DFT results

Crystal, Space group, Theory, Theoretical band gap Eg [eV]
Hg2Zn3S5, R3m, PBE0, 2.2
AgTaF6, R-3m, evGW@r²SCAN, 8.5